{"formula": "Si(001)-(2×1):H surface with SB steps of the nonrebonded type, bare only at the reaction site", "case": "reaction GeCl4(g) → GeCl3* + Cl* (dissociative adsorption) at two neighbouring atoms of a step's edge (bare Si and bare Si), A = 4.73 nm² per surface cell", "xc": "r2SCAN+rVV10", "zero-point correction to the adsorption energy before reaction [eV]": 0.01, "zero-point correction to the reaction energy (from the separated reactants to the product) [eV]": 0.04}
{"formula": "α-cristobalite SiO2(101) slab with 4.9 single Si–OH groups per square nanometer of surface", "case": "reaction Zn-O-H* + SiCl4 → Zn-O-SiCl3* + HCl (next cycle's ligand exchange; following O-H* + ZnMe2 → O-ZnMe* + CH4 and then O-ZnMe* + H2O → O-Zn(OH)* + CH4; the grafted Zn is bonded to one O and one OH of the surface), in-plane supercell area of 1.63 nm²", "xc": "r2SCAN+rVV10", "zero-point correction to the adsorption energy before reaction [eV]": 0.01}